Simulation summary

An O atom (neighbours Ga at 1.77 Å (which has 3 O), Zn at 1.96 Å (4 O), In at 2.19 Å (5 O); 3.48 Å from the defect) at an O vacancy (charge +2; the missing O was bonded to 1 Ga and 2 Zn; nearest metals Zn at 2.2 Å, Ga at 2.7 Å, Zn at 2.8 Å, Zn at 3.0 Å and Ga at 3.5 Å) in amorphous InGaZnO4 (cooled at 3 K/ps) (1 eV broadening, energy scale calibrated to ZnO's measured peak) was studied in r2SCAN with a full core hole (remark: not checked against measurements; a learned potential made the glass; includes a lasting rearrangement of the glass), where its peak cross-section of the O K-edge absorption (1st of 5 peaks) equals 1.08 Mb, its peak cross-section of the O K-edge absorption (2nd of 5 peaks) equals 0.66 Mb, its peak cross-section of the O K-edge absorption (3rd of 5 peaks) equals 0.74 Mb, its peak cross-section of the O K-edge absorption (4th of 5 peaks) equals 0.75 Mb and its peak cross-section of the O K-edge absorption (5th of 5 peaks) equals 0.45 Mb.